Calculated properties

HSE06 on r²SCAN geometries predicts that an In atom (with a share of the trapped electrons; neighbours O at 2.11, 2.13, 2.14 and 2.39 Å; nearest metal Ga at 3.00 Å; 1.9 Å from the defect) at an O vacancy (charge 0; the missing O was bonded to 2 In and 2 Ga; nearest metals In at 1.9 Å, Ga at 2.1 Å, Ga at 2.2 Å, In at 2.4 Å and Zn at 2.9 Å) in a-In–Ga–Zn–O with cation ratio In:Ga:Zn = 2:1:2 (remark: such values missed their lab check, which had only other elements; a learned potential made the glass; it may ionize in a larger cell) has a quadrupole coupling C_Q of ¹¹⁵In of -81 MHz and a field-gradient asymmetry η of 0.25.
optB88-vdW//rev-vdW-DF2 gives Si3H8* → SiH3SiH2* + SiH3* on NbSi2(10-12) with Si termination and a N(CH3)2 precoverage of 3.9 per nm² (surface cell area 1.53 nm²) (remark: the same calculation in rev-vdW-DF2 missed its lab check on clean surfaces' barriers; the surface itself rearranges; the layer rearranges into a higher form than its reference, and a lower one may exist; only an estimate, as no saddle converged; it binds differently on the clean surface; the clean surface's value is doubtful) an energy of the transition state less that on the clean surface, both relative to the gas of 1.75 eV.
PBE0-D3(BJ)/SMD//B3LYP-D4 predicts that the aqueous cleavage of the Si-F bond of Si(OH)3-F by water (helped by F⁻) (3 further explicit waters, etchant at 1 mol/L, associative path) (remark: this method missed its lab check) has a Gibbs energy of the product complex relative to the separated reactants (25 °C) of -0.3 kJ/mol.
ωB97M-V//ωB97X-D3(BJ) predicts that gas-phase ligand exchange between WOF4 and Al(C2H5)3 to form WO(C2H5)F3 and Al(C2H5)2F (remark: not checked against measurements) has a transition-state enthalpy at 298 K (relative to the separated reactants, singlet path, step 1 of 2) of -37.4 kJ/mol.
PBEsol on r²SCAN geometries gives K migration by the vacancy mechanism in NiSi2 (Fm-3m) (on Si's site, paired with a vacancy of Si, rich limits set by the pure elements or spontaneous vacancies, ignoring other compounds) (remark: the same calculation in r2SCAN missed its lab check; diffusion in real samples may be far faster) an activation energy of diffusion with equilibrium vacancies (Ni-rich) of 0.48 eV and an activation energy of diffusion with equilibrium vacancies (Si-rich) of 1.15 eV.
r²SCAN ΔSCF on r²SCAN+rVV10 geometries predicts that a W atom (in Cl4W; bonded to 4 Cl, and to Si and Ni of the surface) of reacted WCl5 (split into Cl4W (on Ni and Si) and Cl (on Si)) on clean NiSi(010) slab (Miller indices referred to the Pnma cell with b shortest) (0.89 nm⁻² coverage) (remark: its lab check passed, but had no case like this; the thin slab distorts; the surface is metastable, as it has a lower form; its calibration, in a metal, may not carry over; other products may be lower; about the mean of a spin-split line; less sure for a transition metal in a compound) has a core-level W 4f7/2 binding energy (from the Fermi level, calibrated to one measured line) of 31.98 eV.
LAK on r²SCAN geometries predicts that a Ga atom (bonded to 4 O at 1.83 to 1.91 Å) in amorphous gallium-zinc oxide (2:1 Ga:Zn) (defect-free, melt-quenched sample 3) (remark: such values missed their lab check; a learned potential made the glass; the sign means little, as η is near 1) has a quadrupole coupling C_Q of ⁷¹Ga of -14.9 MHz.
r2SCAN predicts that O_i near the a-La2O3/a-SiO2 interface (4.4 Å into the amorphous La2O3 from interface 1, bonded to 2 La + 1 Si at charge +2, bonded to 2 La + 1 Si at charge -2, Fermi level at the VBM of amorphous La2O3, against O2 molecules) (remark: one site in one model; the defect moves or rebonds away from this site; not checked against measurements) has a formation energy (charge 0) of -0.38 eV.